Calculated properties

Q: What does DFT-PBE give for ordered Ga0.5Al0.5P in P-4m2 ((001) plane strained biaxially by +1%)?
A: The volume is 21.1 Å³/atom.